With r2SCAN ΔSCF on r2SCAN+rVV10 geometries, we obtain for a surface Hf atom (bonded to 4 F and 4 O; 2.2 Å below the adsorbate-free surface's top heavy atom) beside intact adsorbed NH3 on fluorinated m-HfO2(-111) at a coverage of 18.3 F atoms nm⁻² (coverage 0.76 × 10¹⁴ cm⁻²) (remark: its lab check passed, but had no case like this; the surface is metastable, as it has a lower form; a bond of the surface opens; less sure for a transition metal in a compound) a Hf 4f7/2 BE shift from the substrate signal of 1.08 eV, a Hf 4f7/2 initial-state shift vs. the substrate line of 0.74 eV and a screening component of the substrate-referenced hafnium 4f7/2 binding-energy shift of 0.34 eV.